{"compound": "Nb2WMo2S10", "space_group": "Cm", "system": "sheet, 1 layer", "method": "HSEsol", "density of electronic states g(E) within roughly 0.2 eV on either side of the Fermi level [states/eV per atom]": 0.228}
{"compound": "ScNiGe (010)", "space_group": "Pnma", "system": "8.1 Å film", "method": "PBEsol", "density of electronic states g(E) within roughly 0.2 eV on either side of the Fermi level [states/eV per atom]": 0.399}
{"compound": "InAuZrTe3 (010)", "space_group": "Cmcm", "system": "7.5 Å film", "method": "r2SCAN", "nearest-neighbor distance averaged over all atoms [Å]": 2.865, "slab thickness between the outermost nuclei [Å]": 6.553, "minimum nearest-neighbour distance [Å]": 2.723}
{"compound": "CoNiInSb", "space_group": "Pmma", "method": "PBEsol+DMFT", "calculated bandgap [eV]": 0.00}